Task: estimate the rev-vdW-DF2 result for splitting of chemisorbed CH₃C(CH₃)N into adsorbed CH₃CCH₃ and a nitrogen adatom on Al-terminated Ni₂Al₃(101̄1).
Answer: C-N distance in the transition state (breaking bond) 2.47 Å, magnitude of the transition state's imaginary frequency (rigid slab) 98 cm-1, net Bader charge on the adsorbate in the transition state -2.78 e and zero-point correction to the forward barrier -0.09 eV